DFT results

At the rev-vdW-DF2 level, a 2D form of BiTeCl (P6<sub>3</sub>mc) (1L) shows a directionally averaged hole effective mass (harmonic mean) of 0.431 m0.